Calculations on Mg2Cd3SeTe4 in R3m (+2.4% biaxial strain in the (10-10) plane, other dimensions held) with r2SCAN+rVV10 yield a strain energy per atom of 10.82 meV per atom and a mean in-plane stress (negative in compression) of 2.100 GPa.
Calculations on MnHfO3 in R-3 with DFT-HSE06 yield a cell volume per atom of 12.2 Å³ per atom.